DFT results

| compound | space group | functional | result |
|---|---|---|---|
| LiNi₂Br₆ | C2/m | r²SCAN+U+rVV10 | calculated energy band gap 0.00 eV |
| K₂TlRuBr₆ | P1̄ | r²SCAN+rVV10 shifted to the HSE06 gap | long-wavelength refractive index 2.05; optical dielectric constant 4.21; real part of the complex refractive index at 589 nm 2.18; static electronic birefringence 0.066; optical birefringence at 589 nm 0.322; threshold energy for direct absorption of 1 per micrometer 1.98 eV |
| LiGaThCl₆ | P3̄1c | r²SCAN+rVV10 | basal-plane hole effective mass 1.1 mₑ; effective mass of holes in the c direction 0.77 mₑ |
| YZr4Zn5 | P4/mmm | r2SCAN | σ_abs/V for a small spherical nanoparticle in water at λ = 400–700 nm 14 μm²/μm³; σ_abs/V for a small spherical nanoparticle in water at λ = 700–1350 nm 4.5 μm²/μm³ |
| Ba₃Au₂Al₉ | Immm | r2SCAN | Im ε_inter at ħω = 3 eV 12; Im ε_inter at ħω = 5 eV 5.0 |
| C₁₆H₁₈N₄S₂ | P2₁/c | r²SCAN+rVV10 shifted to the HSE06 gap | b-axis refractive index at 589 nm 1.73; index of refraction at 37° to the a-axis for a wavelength of 589 nm 1.83; refractive index n for 589 nm light polarised at 52° to the c axis 2.04 |
| MoIr2Ge3 | Pmc21 | r2SCAN | real part of the dielectric constant at a wavelength of 633 nm 4.7; Im(ε) at 633 nm 16 |
| AgGaSiS₄ | I4̄ | r2SCAN | EFG V_zz (Si) 0.89 ×10²¹ V/m²; EFG asymmetry parameter η at the Si site 0.00; EFG V_zz (S) -10.8 ×10²¹ V/m²; EFG asymmetry parameter η at the S site 0.90; magnitude of C_Q(S) 18.2 MHz; highest zero-field quadrupole resonance frequency of the S nuclei 10.2 MHz |
| C₁₀H₁₈CuN₆S₂ | P1̄ | r²SCAN+rVV10 | energy above the convex hull 211 meV/atom; cohesion energy 4.33 eV per atom; crystallographic density D_x 1.72 g/cm^3 |
| Dy₃GaO₆ | Cmc2₁ | r2SCAN | conduction-band density-of-states effective mass 0.45 mₑ; effective density of states in the conduction band at 300 K 7.6e+18 cm^-3; spacing of the two lowest CBs 1.00 eV; effective hole mass 2.1 mₑ; hole density-of-states effective mass 4.0 mₑ; effective density of states in the valence band at 300 K 2e+20 cm^-3 |
| MgMn₃I₈ | R3̄m | r²SCAN+U+rVV10 | total magnetic moment per atom 0.00 Bohr magnetons per atom |
| ZrTiNb14 | Cmmm | r2SCAN | free-carrier plasma frequency 5.92 eV; rms electron group velocity at E_F 4.08 ×10⁵ m/s; interconnect figure of merit ρλ 6.36 ×10⁻¹⁶ Ω m²; minimum plasma frequency 5.16 eV; ω_p,max 6.95 eV; product of resistivity and electron mean free path along the most favourable axis 4.62 ×10⁻¹⁶ Ω m² |
| Cu₂AsS₃ | Cmc2₁ | r2SCAN | centroid of the occupied S 3p PDOS (E_F = 0) -3.80 eV |
| HfVZn₄ | F4̄3m | r2SCAN | EFG V_zz (Hf) 0.00 ×10²¹ V/m²; EFG V_zz (V) 0.00 ×10²¹ V/m²; EFG V_zz (Zn) 1.12 ×10²¹ V/m²; EFG asymmetry parameter η at the Zn site 0.00; magnitude of C_Q(Zn) 3.31 MHz; highest zero-field quadrupole resonance frequency of the Zn nuclei 0.994 MHz |
| ErNiBC | P4/nmm | r2SCAN | electronic density of states at the Fermi level N(E_F) 0.16 per eV per atom |
| HfZrAuN | Cmcm | r2SCAN | V/N 15.8 Å^3/atom |